compound  symmetry  case  theory  remark  defect concentration for a 10% reduction in lattice thermal conductivity at 300 K [cm⁻³]  defect concentration for a 50% reduction in lattice thermal conductivity at 300 K [cm⁻³]
wurtzite GaN  P6₃mc, No. 186  substitutional As on the Ga site, charge state +2, free-carrier scattering neglected, directionally averaged  HSE06 (partly with r2SCAN force constants) + T-matrix and Boltzmann transport  the same calculation in r2SCAN missed its lab check on dopants that give free carriers; the defect's scattering is probably a little low  2.4e+19  5.9e+20